First-principles data

PBEsol on HSE06 geometries predicts that scandium incorporated on the silicon sublattice paired with boron incorporated on the silicon sublattice in 4H-SiC (4H polytype, charge -1, spin 1/2, on the hexagonal site of Si and the quasi-cubic site of Si, about Cs symmetry, nucleus: Sc with 5 C at 2.09 to 2.81 Å, part of the defect, 2.15 Å from the atom with the most spin) (remark: not checked against measurements) has a quadrupole coupling eQVzz/h of ⁴⁵Sc of 13.9 MHz.
DD-PBE0 on HSE06 geometries gives scandium incorporated on the hafnium sublattice paired with nitrogen incorporated on the oxygen sublattice in hafnium zirconium oxide (HfZrO$_4$) (#7) (polar orthorhombic phase, Hf and Zr in alternate (001) planes, charge +3, spin 1/2, on the O site with 2 Hf and 1 Zr at a mean 2.11 Å, about C1 symmetry, nucleus: Sc with 6 O at 1.96 to 2.25 Å and 1 N at 2.29 Å, part of the defect, 2.29 Å from the atom with the most spin) (remark: not checked against measurements) a quadrupole coupling eQVzz/h of ⁴⁵Sc of -31.7 MHz.